Computed values

LAK ΔSCF on r2SCAN geometries predicts that an In atom (neighbours O at 2.10, 2.13, 2.14 and 2.15 Å; H at 1.85 Å; nearest metal In at 3.15 Å; 1.85 Å from the defect) at an O vacancy with one H 2.5 Å away (charge -1; as H on metal; the missing O was bonded to 4 In; the metals nearest to the vacant site are In at 1.9 Å, In at 2.0 Å, In at 2.0 Å, In at 2.4 Å and In at 3.7 Å) in non-crystalline In–Ga–Zn oxide with [In]:[Ga]:[Zn] = 4:1:1 (remark: not checked against measurements; a learned potential made the glass; the structure isn't a minimum in HSE06; it may ionize in a larger cell; metals trap two of the electrons, and in HSE06 such forms are almost never as stable as charge +1; includes a lasting rearrangement of the glass; without the cell's charged background, about 0.2 eV higher per unit of positive charge) has a core-level In 3d binding-energy shift (relative to its element's mean in the defect-free film) of 0.00 eV. HSE06 ΔSCF on r2SCAN geometries predicts that an In atom (with a share of the trapped electrons; neighbours O at 2.14, 2.16, 2.22 and 2.56 Å; nearest metal Zn at 2.81 Å; 1.44 Å from the defect) at an O vacancy (charge 0; the missing O was bonded to 1 In and 3 Zn; nearest metals In at 1.4 Å, Zn at 1.9 Å, Zn at 2.0 Å, Zn at 2.2 Å and Zn at 3.2 Å) in non-crystalline In–Ga–Zn oxide with [In]:[Ga]:[Zn] = 2:1:3 (remark: not checked against measurements; a learned potential made the glass) has a core-level In 3d binding-energy shift (relative to its element's mean in the defect-free film) of -0.15 eV. HSE06 ΔSCF on r2SCAN geometries gives an In atom (neighbours O at 2.05, 2.08, 2.09, 2.13 and 2.61 Å; nearest metal Ga at 3.18 Å; 2.47 Å from the defect) at an O vacancy (charge +2; the missing O was bonded to 2 In, 1 Ga and 1 Zn; nearest metals In at 2.5 Å, Zn at 2.5 Å, In at 2.6 Å, Ga at 3.1 Å and Ga at 3.1 Å) in non-crystalline In–Ga–Zn oxide with [In]:[Ga]:[Zn] = 3:2:1 (remark: not checked against measurements; a learned potential made the glass; without the cell's charged background, about 0.2 eV higher per unit of positive charge) a core-level In 3d binding-energy shift (relative to its element's mean in the defect-free film) of 0.34 eV. LAK ΔSCF on r2SCAN geometries gives an In atom (with a share of the trapped electrons; neighbours O at 2.16, 2.28, 2.37 and 2.57 Å; nearest metal Zn at 2.99 Å; 2.62 Å from the defect) at interstitial H (charge -1; as a hydroxyl; nearest metals In at 2.4 Å, In at 2.6 Å, Zn at 2.6 Å, Zn at 2.8 Å and Ga at 2.9 Å) in amorphous InGaZnO4 (cooled at 270 K/ps) (remark: not checked against measurements; a learned potential made the glass; it may ionize in a larger cell; metals trap two of the electrons, and in HSE06 such forms are almost never as stable as charge +1; includes a lasting rearrangement of the glass; without the cell's charged background, about 0.2 eV higher per unit of positive charge) a core-level In 3d binding-energy shift (relative to its element's mean in the defect-free film) of -0.55 eV. LAK ΔSCF on r2SCAN geometries gives the nearest metal to an H on metal at interstitial H (charge -1) in non-crystalline In–Ga–Zn oxide with [In]:[Ga]:[Zn] = 5:1:6 (remark: not checked against measurements; a learned potential made the glass; without the cell's charged background, about 0.2 eV higher per unit of positive charge; some sites include a lasting rearrangement of the glass; most sites probably have a lower form) a core-level In 3d binding-energy shift (relative to its element's mean in the defect-free film, mean over 9 sites where that is In) of -0.14 eV, a core-level In 3d binding-energy shift (relative to its element's mean in the defect-free film, lowest of 9 sites where that is In) of -0.54 eV, a core-level In 3d binding-energy shift (relative to its element's mean in the defect-free film, highest of 9 sites where that is In) of 0.17 eV, a core-level Zn 2p binding-energy shift (relative to its element's mean in the defect-free film, mean over 18 sites where that is Zn) of 0.09 eV, a core-level Zn 2p binding-energy shift (relative to its element's mean in the defect-free film, lowest of 18 sites where that is Zn) of -0.32 eV and a core-level Zn 2p binding-energy shift (relative to its element's mean in the defect-free film, highest of 18 sites where that is Zn) of 0.75 eV. r2SCAN ΔSCF on HSE06 geometries predicts that an In atom (bonded to 6 O at 2.13 to 2.31 Å; bonded to the added O; 0.7 Å into the amorphous InGaZn4O7 from the interface) at interstitial O (charge 0; 1.4 Å into the amorphous Al2O3 from the interface) in a stack of amorphous Al2O3 on amorphous InGaZn4O7 (remark: atoms' shifts narrowly missed their lab check; one small model of the interface; includes a wider rearrangement of the stack; atoms move off their sites) has a core-level In 3d binding-energy shift (relative to the same atom without the defect) of -0.03 eV. r2SCAN ΔSCF gives an In atom (with a share of the trapped electrons; neighbours O at 2.06, 2.14 and 2.16 Å; nearest metal Ga at 2.66 Å; 1.77 Å from the defect) at an O vacancy with one H 2.3 Å away (charge -1; as H on metal; the missing O was bonded to 1 In, 1 Ga and 1 Zn; the metals nearest to the vacant site are Ga at 1.6 Å, In at 1.8 Å, Zn at 2.6 Å, Zn at 2.9 Å and Ga at 3.4 Å) in non-crystalline In–Ga–Zn oxide with [In]:[Ga]:[Zn] = 2:1:1 (remark: not checked against measurements; a learned potential made the glass; metals trap two of the electrons, and in HSE06 such forms are almost never as stable as charge +1; without the cell's charged background, about 0.2 eV higher per unit of positive charge) a core-level In 3d binding-energy shift (relative to its element's mean in the defect-free film) of -0.42 eV. LAK ΔSCF on r2SCAN geometries gives an In atom (with a share of the trapped electrons; neighbours O at 2.09, 2.16, 2.33 and 2.50 Å; nearest metal In at 2.88 Å; 5.89 Å from the defect) at interstitial H (charge -1; as a hydroxyl; nearest metals In at 2.4 Å, In at 2.7 Å, In at 2.8 Å, Ga at 2.9 Å and In at 3.4 Å) in non-crystalline In–Ga–Zn oxide with [In]:[Ga]:[Zn] = 10:1:1 (remark: not checked against measurements; a learned potential made the glass; the structure isn't a minimum in HSE06; it may ionize in a larger cell; metals trap two of the electrons, and in HSE06 such forms are almost never as stable as charge +1; includes a lasting rearrangement of the glass; without the cell's charged background, about 0.2 eV higher per unit of positive charge) a core-level In 3d binding-energy shift (relative to its element's mean in the defect-free film) of -0.53 eV. r2SCAN ΔSCF gives an In atom (neighbours O at 2.06, 2.11, 2.17 and 2.19 Å; H at 1.81 Å; nearest metal Zn at 3.01 Å; 1.81 Å from the defect) at an O vacancy holding one H (charge -1; as H on metal; the missing O was bonded to 3 In; nearest metals In at 1.9 Å, In at 2.2 Å, In at 2.2 Å, Zn at 3.5 Å and Zn at 3.5 Å) in non-crystalline In–Ga–Zn oxide with [In]:[Ga]:[Zn] = 3:1:2 (remark: not checked against measurements; a learned potential made the glass; it may ionize in a larger cell; metals trap two of the electrons, and in HSE06 such forms are almost never as stable as charge +1; includes a lasting rearrangement of the glass; without the cell's charged background, about 0.2 eV higher per unit of positive charge) a core-level In 3d binding-energy shift (relative to its element's mean in the defect-free film) of -0.20 eV. LAK ΔSCF on r2SCAN geometries gives an In atom (neighbours O at 2.04, 2.10, 2.11, 2.12 and 2.22 Å; nearest metal Ga at 3.09 Å) in amorphous In-Ga-Zn oxide (In:Ga:Zn = 1:4:1) (defect-free, quenched sample 3) (remark: not checked against measurements; a learned potential made the glass) a core-level In 3d binding-energy shift (relative to its element's mean in the defect-free film) of -0.01 eV. PBEsol ΔSCF on r2SCAN geometries gives Rh replacing In (Rh(In)) in indium phosphide InP (charge +2, atom: In with 4 P at 2.55 to 2.65 Å, 4.1 Å from the defect) (remark: such values missed their lab check, which had only other elements; one k-point can split like atoms by about 0.3 eV) a core-level In 3d binding-energy shift (relative to the perfect crystal) of 0.34 eV. r2SCAN ΔSCF gives an In atom (neighbours O at 2.06, 2.10, 2.12, 2.14 and 2.32 Å; nearest metal In at 3.16 Å; 2.47 Å from the defect) at an O vacancy (charge +2; the missing O was bonded to 3 In; nearest metals In at 2.3 Å, In at 2.5 Å, In at 2.8 Å, In at 3.2 Å and In at 3.2 Å) in amorphous oxide of In and Zn in the atomic ratio 5:1 (remark: not checked against measurements; a learned potential made the glass; without the cell's charged background, about 0.2 eV higher per unit of positive charge) a core-level In 3d binding-energy shift (relative to its element's mean in the defect-free film) of 0.59 eV.